DFT results

Task: estimate the RPBE//rev-vdW-DF2 result for CH₂CHCH₂(ads) → CH₂CHCH(ads) + H(ads) on CoAl(110) with mixed Al/Co termination (remark: not checked against measurements).
Answer: reaction energy for separately adsorbed reactants and products 0.00 eV

Q: What does ωB97M-V/SMD//B3LYP-D4 with no outer waters give for Sc(C₄H₄O₆)(H₂O)₄⁺ (aq) (pentagonal bipyramidal, singlet, ligand bound by 1 alcohol OH and 2 carboxyl O, protonated at alcohol O and coordinated alcohol O; ligand, in any protonation state: L-tartrate)?
A: The E_HOMO is -10.018 eV, the orbital energy of the possibly diffuse LUMO is 0.419 eV, the implicit-solvent free energy of solvation is -534.0 kJ mol⁻¹ and the dipole moment about the center of mass is 30.37 D.

Task: estimate the ωB97M-V//r2SCAN+rVV10 result for the reaction C3H9OSi* + H* → C3H10OSi at a full inhibitor layer of methoxytrimethylsilane (bound by SiMe3(OMe) + H* → SiC3H9* + CH4O; 2.5 per nm²) on amorphous HfO2 with 6.7 OH per nm² (1.19 nm² cell) (remark: r2SCAN+rVV10 missed its lab check on layers' densities and losses; one patch of a glass that a learned potential made).
Answer: activation energy (E_act) 0.88 eV, ΔE_rxn (adsorbed products) 0.82 eV, E_rxn, separated final state 2.36 eV and energy required to desorb the gaseous product 1.54 eV

Task: estimate the transition-state theory on r2SCAN+rVV10 result for (cyclopentadienyl)tris(dimethylamido)hafnium adsorbed on a full inhibitor layer of butyltrihydroxysilane (bound by Si(nBu)(OH)3 + NH2* → SiC4H11O3* + NH3; 3.4 per nm²) on a-Si₃N₄ slab terminated by NH₂ (4.3 nm⁻²) and NH (4.3 nm⁻²) (at a gas pressure of 10 Pa, in a 1.16 nm² simulation cell) (remark: not checked against measurements; one patch of a glass that a learned potential made; the slab has a lower form; with estimated vibrations).
Answer: log10 of the equilibrium fractional coverage by the intact molecule at 250 °C, ignoring reactions -9.1